Simulation summary

1. Si, pair made of substitutional tellurium and interstitial carbon, total magnetic moment 0 μB for q = +2 and 1 μB for q = +1: DD-r2SCAN (remark: other motions may carry the capture; the carrier changes its orbital on the way; such barriers missed their lab check, and real ones can be far lower) Marcus-theory energy barrier to electron capture, initial charge +2 0.08 eV
2. 4H-SiC (P63mc), Al on Si's site next to a vacancy of Si, on the hexagonal site of Si and the quasi-cubic site of Si, net spin 3 μB at charge -2 and 2 μB at charge -3: DD-r2SCAN (remark: the spin is unsure; the pair isn't bound at some charges; such barriers missed their lab check, and real ones can be far lower) Marcus-theory energy barrier to electron capture, initial charge -2 0.04 eV
3. monoclinic HfO2 (P21/c), Ca on Hf's site next to interstitial H, net spin 1 μB at charge 0 and 0 μB at charge -1: HSE06 (remark: one charge is never the lowest (negative U); from an extrapolated curve; such barriers missed their lab check, and real ones can be far lower) Marcus-theory energy barrier to electron capture, initial charge 0 2.36 eV